cubic Ti<sub>3</sub>GaN (Pm-3m) by G0W0 from r²SCAN -> lifetime of electrons at 2 eV by G0W0 2.3 fs, inelastic mean free path of electrons at 2 eV by G0W0 0.5 nm, inelastic mean free path of electrons at 5 eV by G0W0 0.4 nm, lifetime of holes at 2 eV by G0W0 5.1 fs, inelastic mean free path of holes at 2 eV by G0W0 0.9 nm
rhombohedral Bi<sub>3</sub>Se<sub>4</sub> (R-3m), start: r²SCAN by G0W0 from r²SCAN -> lifetime of electrons at 2 eV by G0W0 4.2 fs, inelastic mean free path of electrons at 2 eV by G0W0 2.5 nm, inelastic mean free path of electrons at 5 eV by G0W0 2.1 nm
rhombohedral In<sub>4</sub>Sn<sub>3</sub> (R-3m), start: r²SCAN by G0W0 from r²SCAN -> lifetime of electrons at 2 eV by G0W0 10.0 fs, inelastic mean free path of electrons at 2 eV by G0W0 12.2 nm, lifetime of holes at 2 eV by G0W0 7.2 fs, inelastic mean free path of holes at 2 eV by G0W0 8.3 nm, inelastic mean free path of electrons at 5 eV by G0W0 3.1 nm
hexagonal Pt<sub>2</sub>Si (P6<sub>3</sub>/mmc) by G0W0 from r²SCAN -> lifetime of electrons at 2 eV by G0W0 9.8 fs, inelastic mean free path of electrons at 2 eV by G0W0 9.0 nm, inelastic mean free path of electrons at 5 eV by G0W0 2.1 nm, lifetime of holes at 2 eV by G0W0 11.2 fs, inelastic mean free path of holes at 2 eV by G0W0 3.2 nm
tetragonal WAl (P4/nmm) by G0W0 from r²SCAN -> lifetime of electrons at 2 eV by G0W0 9.6 fs, inelastic mean free path of electrons at 2 eV by G0W0 5.2 nm, inelastic mean free path of electrons at 5 eV by G0W0 1.7 nm, lifetime of holes at 2 eV by G0W0 5.3 fs, inelastic mean free path of holes at 2 eV by G0W0 2.0 nm
Lu2PSe (P63/mmc) by G0W0 from r²SCAN -> lifetime of electrons at 2 eV by G0W0 6.0 fs, inelastic mean free path of electrons at 2 eV by G0W0 3.2 nm, inelastic mean free path of electrons at 5 eV by G0W0 0.6 nm, lifetime of holes at 2 eV by G0W0 18.1 fs, inelastic mean free path of holes at 2 eV by G0W0 7.4 nm
cubic Sc<sub>3</sub>SeS<sub>3</sub> (I4<sub>1</sub>32), start: r²SCAN by G0W0 from r²SCAN -> lifetime of electrons at 2 eV by G0W0 1.3 fs, inelastic mean free path of electrons at 2 eV by G0W0 0.1 nm, inelastic mean free path of electrons at 5 eV by G0W0 0.9 nm
NiAl4 (Imma), start: r²SCAN by G0W0 from r²SCAN -> lifetime of electrons at 2 eV by G0W0 12.1 fs, inelastic mean free path of electrons at 2 eV by G0W0 10.7 nm, lifetime of holes at 2 eV by G0W0 17.2 fs, inelastic mean free path of holes at 2 eV by G0W0 7.0 nm, inelastic mean free path of electrons at 5 eV by G0W0 2.5 nm